formula & system & theory & remark & binding energy (positive if bound) relative to interstitial H 4.2 Å into the amorphous HfO2 (Fermi level at the VBM of Si) [eV] \\
\hline
an O vacancy with added H near the interface of La-doped HfO2/SiO2 on Si(001) & 0.2 Å into the amorphous HfO2 from interface 2, the first interface of SiO2 with HfO2 & r2SCAN & one site in one model; includes a wider rearrangement of the stack; a lower structure may be missing; the passivant doesn't stay bonded at the defect; its depth differs with its charge; not checked against measurements & -0.17 \\